gas-phase DI channel e⁻ + WO2I2 → 2e⁻ + WO2I⁺ + I
functional: ωB97M-V//ωB97X-D3(BJ)
remark: not checked against measurements
thermochemical reaction threshold ΔE(0 K): 12.29 eV

F on O's site in amorphous InGaZnO4 of low density (4.75 g/cm³), at an O site originally bonded to Ga at 1.82 Å, In at 2.06 Å, In at 2.11 Å, Fermi level at the conduction band minimum, against ½F2 and ½O2
functional: HSE06 (relaxed in HSE06)
remark: a learned potential made the glass; not checked against measurements; one site in one model; the ion has left its site, so it's more like an interstitial near a neutral vacancy
ΔEf (charge -1): 0.45 eV

initially bare Ru(0001), after adsorbing 1.3 S per nm², reaction H2S(g) → S(surface) + H2(g), 0.76 nm² cell
functional: r2SCAN+rVV10
remark: this method missed its lab check
average reaction energy from zero to this coverage: -2.90 eV

amorphous indium gallium zinc oxide with an atomic ratio of In:Ga:Zn = 1:1:2, O atom (bonded to 1 In, 1 Ga and 1 Zn at 1.82 to 2.21 Å), defect-free, melt-quenched sample 6
functional: r²SCAN
remark: such values missed their lab check; a learned potential made the glass
¹⁷O QCC (C_Q): 5.00 MHz
EFG asymmetry parameter η: 0.41

single P_Rh defect on a site 0.7 Å under the stepped (211) surface of Rh
functional: BEEF-vdW on rescaled rev-vdW-DF2 geometries
remark: the same calculation in rev-vdW-DF2 missed its lab check on pure metals
substitutional impurity formation energy (μ_P set by gaseous PH3 minus 3/2 H2, μ_Rh by bulk solid Rh): -1.73 eV
segregation energy relative to the equivalent site 4.5 Å below the surface (negative if this site is favored): -1.49 eV

Si(100)-(2×1), with one H on each dimer atom, reaction Si-H* + SiH3(NiPr2) → Si-SiH3* + HNiPr2 (ligand exchange on a hydrogen-ended surface), 1.18 nm² cell
functional: ωB97M-V//r2SCAN+rVV10 with a CCSD(T) cluster correction
remark: not checked against measurements
adsorption energy before reaction (negative if bound): -0.52 eV
energy of the separated products relative to the separated reactants: 0.01 eV
reaction energy from separated reactants to adsorbed products, before desorption: -0.34 eV
E_des (product): 0.35 eV

cubic CdTe, H in an interstitial position (H_i), charge state +1, C_3v symmetry
functional: r²SCAN
H–Te bond length at the defect (64-site supercell, single k-point): 1.671 Å
total spin magnetic moment: 0 μB

HCN* on tetragonal MoSi2(110) (Mo/Si termination)
functional: optB88-vdW//rev-vdW-DF2
remark: the same calculation in rev-vdW-DF2 missed its lab check
adsorption energy, with more negative values meaning stronger binding: -2.15 eV
formation energy (gas-phase references: CH4, NH3, H2): 0.95 eV

a-Ga-Zn-O (cation ratio Ga:Zn = 1:2), Ga atom (neighbours O at 1.82, 1.83, 1.87 and 1.91 Å; nearest metal Zn at 3.02 Å; 5.03 Å from the defect) at an O vacancy (charge +1; the missing O was bonded to 1 Ga and 2 Zn; nearest metals Ga at 1.7 Å, Zn at 1.9 Å, Zn at 2.3 Å, Ga at 3.0 Å and Ga at 3.5 Å)
functional: r²SCAN
remark: a learned potential made the glass; this form is never the stable one in HSE06
s-like net spin within the atom's PAW radius: 0.002 electrons
atomic p spin population (PAW sphere): 0.002 electrons
d spin density integrated over the atom's PAW sphere: 0.001 electrons

initially bare α-Al2O3(0001), after adsorbing 0.7 HBr per nm², 1.37 nm² cell
functional: HSE06//r2SCAN+rVV10
highest occupied energy level of the slab with respect to vacuum: -7.52 eV
LUMO level of the slab relative to vacuum: -1.84 eV

wurtzite AlN, Ar in an interstitial position (Ar_i)
functional: r2SCAN with HSE06 band edges
remark: the carriers may be the host's own; a lower state may be missing; not converged with the cell's size; the host's gap may be too narrow
E(+/0) - E_VBM: 1.86 eV
E_CBM - E(+/0): 3.74 eV

gaseous methanesulfonic acid (MeSO3H), S atom (bonded to 3 O and C), isolated, in vacuum
functional: HSE06 ΔSCF on r2SCAN+rVV10 geometries
S 2p3/2 BE (vs. E_vac, one-point calibration to experiment): 175.07 eV
ΔEB(S 2p3/2) relative to S bound to 2 H in H2S(g): 4.87 eV

unimolecular gas-phase decomposition of ZnCl2(CO) to ZnCl2 + CO
functional: ωB97M-V//ωB97X-D3(BJ)
remark: not checked against measurements
BDE at 0 K: 0.14 eV

an isolated pair of neutral Ag and Ta atoms, lowest electronic state found, the interaction energy over the bare nuclei's repulsion
functional: scalar-relativistic r2SCAN
remark: not checked against measurements; lacks spin-orbit coupling, which matters here
screening function at r = 1.1 Å: 0.00337
screening function at r = 1.2 Å: 0.00232
screening function at r = 1.3 Å: 0.00160
screening function at r = 1.4 Å: 0.00109
screening function at r = 1.5 Å: 0.000744
screening function at r = 1.6 Å: 0.000499

GeSi3 (P-4m2), Al on Si's site, an ordered alloy, on the 2g site with 2 Si + 2 Ge neighbours at a mean 2.38 Å, in the growth that favours it most, with chemical potentials relative to the elements of 0 eV for Al and 0 eV for Si
functional: r2SCAN with HSE06 band edges
remark: not checked against measurements
formation energy in the -1 charge state with the Fermi level at the valence band maximum: 1.02 eV
formation energy (EF = Eg/2): 0.55 eV

adsorbed ClF3 on a hydroxylated wurtzite ZnO(10-10) slab with 3.0 terminal OH, 3.0 bridging OH and 3.0 H2O per square nanometre, coverage 0.75 per nm², reacted: split into OFCl (with O from the surface, unbound) and 2 × F (on Zn), 2 Cl-F bonds opened
functional: rev-vdW-DF2//r2SCAN+rVV10
remark: not checked against measurements; other products may be lower
reactive adsorption energy E_ads vs. gas-phase adsorbate (more negative = stronger binding): -2.32 eV

unsupported (001) nanosheet comprising 6 cationic layers of m-ZrO2 (P21/c), HCl uptake: 2 per 27 Å² per face
functional: one-shot HSE06 on r2SCAN+rVV10 orbitals and geometries
remark: this method missed its lab check; sensitive to the arrangement of H; the k-mesh can miss a band edge
mean bulk-based ionization potential (IP) of the top and bottom surfaces: 9.73 eV

bare monoclinic HfO2(001), ordered monolayer of the phosphonic acid C8H19O3P (R-PO(OH)2 → RPO3H* + H*, R = octyl, H* on a surface anion), 2.53 molecules per nm², 2 per cell
functional: rev-vdW-DF2
remark: this kind of calculation missed its lab check; such changes were mostly too negative; protons moved, so the layer isn't quite the equation's product; includes a rearrangement of the surface
ΔWF upon coating (vacuum-level offset, band bending not included): -2.09 eV

beta-Si3N4, H–P defect pair (H_i–P_Si), total magnetic moment 1 μB for q = -1 and 0 μB for q = -2
functional: r²SCAN
remark: it has rearranged away from the named sites; one charge is never the lowest (negative U)
mass-weighted displacement ΔQ between charge states -1 and -2: 2.08 amu^½ Å
maximum atomic displacement between charge states -1 and -2: 0.25 Å

indium- and antimony-doped TiO2 anatase (1 In and 1 Sb in place of titanium in 8 formula units), lowest-energy config. found, stress = 0, SG P1, ideal anatase axes, a ≤ b, single domain, const. strain, T = 0 K
functional: r2SCAN+rVV10 with its own Born charges and ε∞
remark: this method missed its lab check; the cell is polar, so this may be a frozen ferroelectric's response
static dielectric constant along a: 54.0
static dielectric tensor component εbb: 58.2
total (ionic + electronic) dielectric constant in the c direction: 20.7

prereactive complex in the gas-phase abstraction reaction of H atoms with RuOF4 forming RuOF3 and HF, S = 1/2
functional: PW6B95-D3(BJ)//ωB97X-D3(BJ)
remark: not checked against measurements
enthalpy relative to the separated reactants at 298 K: 0.3 kJ/mol

amorphous indium gallium zinc oxide with an atomic ratio of In:Ga:Zn = 4:2:3, In atom (neighbours O at 2.08, 2.12, 2.12, 2.18 and 2.22 Å; nearest metal In at 3.21 Å; 4.5 Å from the defect) at an O vacancy (charge +1; the missing O was bonded to 3 In; nearest metals In at 2.1 Å, In at 2.1 Å, In at 2.5 Å, Zn at 2.9 Å and In at 3.3 Å)
functional: LAK on r2SCAN geometries
remark: a learned potential made the glass; it may ionize in a larger cell; this form is never the stable one in HSE06
s-like net spin within the atom's PAW radius: 0.006 electrons
atomic p spin population (PAW sphere): 0.000 electrons
d spin density integrated over the atom's PAW sphere: 0.000 electrons

4-layer WS2 with AbA CaC AcA CaC stacking, stacking sequence read from the bottom up, capital letters denote anions
functional: DFT-LDA
remark: not checked against measurements
site-averaged electrostatic potential difference φ_2 − φ_1 (layers indexed bottom to top): 89.6 mV
site-averaged electrostatic potential difference φ_3 − φ_2 (layers indexed bottom to top): -0.2 mV
site-averaged electrostatic potential difference φ_4 − φ_3 (layers indexed bottom to top): -11.9 mV

TiN (Fm-3m), Si migration by the vacancy mechanism, on N's site, paired with a vacancy of N
functional: HSE06 on r2SCAN geometries
remark: not checked against measurements; a hybrid on so coarse a k-mesh is unreliable in a metal; activation energies built on it missed their lab check
barrier to long-range 3D migration: 2.73 eV